First-principles data

With LDA, we obtain for intermetallic LaAuGa (P63/mmc, hexagonal) a D(E) averaged from about 0.2 eV below to about 0.2 eV above EF of 0.733 states/eV per atom.
With SCAN, we obtain for PtPdSi2 (P21/m) (remark: doubtful: it includes the strain energy of another functional's geometry) a heat of formation of -0.72 eV/atom.
With PET-OMAD-S (machine-learned potential), we obtain for intermetallic La3PtPd8 (R-3m, rhombohedral) a modulus of rigidity (Hill average) of 37.73 GPa, a Young's modulus E in the Hill approximation of 103.0 GPa, an elastic stiffness constant C11 of 193.4 GPa, an elastic stiffness constant C12 of 107.4 GPa, an elastic stiffness constant C13 of 88.51 GPa and an elastic stiffness constant C33 of 189.1 GPa.
Calculations on the magnesium cadmium zinc sulfide Mg4CdZnS6 (P2/m, monoclinic) (at 8 GPa) with TASK yield a CBM effective mass of 0.37 m_0.
Calculations on NbS (niobium(II) sulfide) (P-6m2, hexagonal) with OFR2 yield a heat of formation of -1.06 eV/atom.
With MS0, we obtain for In2NBi (P4/nmm) (on the lattice of La2NBi) a calculated bandgap energy of 0.00 eV.
With SevenNet-l3i5 (machine-learned potential), we obtain for SrMnP (P4/nmm) (at 4.5 GPa) (remark: doubtful: it relaxed to a cell whose proportions differ from the given one's by over 8%) an elastic stiffness constant C44 of 14.38 GPa, a VRH Poisson's ratio of 0.315, a longitudinal acoustic velocity (polycrystalline average) of 4.875 km/s, a vt (polycrystal) of 2.536 km/s and a Debye temperature (elastic) of 313.4 K.
Calculations on intermetallic Ru2CoPt4Cu (P4/mmm, tetragonal) with PBEsol (remark: without LO-TO splitting) yield a highest optical phonon frequency at Γ of 236 cm-1.
Calculations on the manganese cobalt aluminum germanide Mn2Co4AlGe (P4/mmm, tetragonal) (uniaxially strained by +3% along [001]) with r2SCAN yield a D(E) averaged from about 0.2 eV below to about 0.2 eV above EF of 0.468 states/eV per atom, a spin polarization near the Fermi level of 54.37 %, a maximum spin magnetic moment on a single atom of 3.122 Bohr magnetons, an elastic strain energy of 5.772 meV atom⁻¹ and a σ (uniaxial, tension positive) of 5.297 GPa.
With mTASK, we obtain for HfGeSi2O8 (Pm, monoclinic) a CBM effective mass of 0.70 m_0.
With vdW-DF-cx, we obtain for Ba2IrRhAs2F2 (P-4m2) (remark: doubtful: it includes the strain energy of another functional's geometry) a heat of formation of -1.97 eV/atom.
Calculations on Co2IrNi3Ga2 (P-4m2) (-0.75% biaxial strain in the (001) plane) with AM05 yield a net magnetization of 0.53 μ_B/atom.